Computed values

Crystal  Space group  Theory  Lowest optical phonon at the zone centre (negative if imaginary) [cm⁻¹]
Zr3Nb2N5  No. 12  PBEsol  132.5
BaPd2Ga  No. 59  SevenNet-l3i5 (machine-learned potential)  41.78
Zn2WMoN4  No. 187  PBEsol  56.45
LaIrRhSnP  No. 129  PET-OMat-S (machine-learned potential)  61.78
Bi3Sb3S4Te5  No. 1  PET-OMAD-S+D3(BJ) (machine-learned potential)  40.59
YAu8Al2  No. 12  PBEsol  37.24
Fe2Rh6B  No. 225  r2SCAN  77.11
AuCu2Zn  No. 47  PBEsol  93.14
BaSr8Ca4  No. 87  PBEsol  36.38
Sc4NbCo5  No. 123  PBEsol  59.89
BaSr2RhO5  No. 71  SevenNet-0 (machine-learned potential)  52.48
Ag9Cu  No. 83  PBEsol  80.33
YTlSeTe  No. 187  PET-OMAD-S (machine-learned potential)  34.65
Ba4Mg5Y  P4/mmm  PET-OMat-S (machine-learned potential)  34.22
CsAgTeS3  No. 14  MACE-MPA-0 (machine-learned potential)  22.01
ScFeIrRh  No. 216  PET-OMat-S (machine-learned potential)  141.2